Simulation summary

Formula	Space group	Case	Method	Result
AlGa5P3As3	#1	neutral point defect Al(P) (site 3 of 3), 36 atoms per supercell	PBEsol	average outward displacement of the defect's nearest neighbors 0.085 Å; maximum atomic displacement in the host lattice 0.134 Å
MnMg6LiO8	#123	neutral point defect Va(O) (next to 4 Mg and 2 Mn), 32 atoms per supercell	PBEsol	DOS within ~0.4 eV of E_F 0.044 states/eV per atom; spin polarisation near the Fermi level 19.82 %; net μ_spin per cell 7.996 μB; maximum local spin moment 3.224 μB
InAlTe3	Cm	-	PBE+D3(BJ)	DOS within ~0.2 eV of E_F 0.279 states/eV per atom
zircon-type ZrSiO4	-	-	RPBE	theoretical E_g (direct) 4.581 eV